Simulation summary

crystal	symmetry	case	theory	E_vac − EF [eV]
ordered W0.5Mo0.5 (100)	C2/m	4.4 Å thick film	PBEsol	4.55